cubic cadmium telluride, Sc incorporated on the Cd sublattice
functional: r2SCAN+rVV10
Bader charge on Sc for defect charge state q = +1: 1.70 e